At the DFT-LDA level, ordered AlP₀.₅As₀.₅ (#160) (-2.4% equibiaxial strain in (10-10)) shows an E(ε) − E(0) of 12.60 meV/atom and an average in-plane normal stress (+ tensile, − compressive) of -4.024 GPa.

At the PET-OMAD-S (machine-learned potential) level, In6WO12 (R-3) (+5.4% shear strain between [1-100] and [0001]) shows an E(ε) − E(0) of 8.517 meV/atom and a shear stress of 4.089 GPa.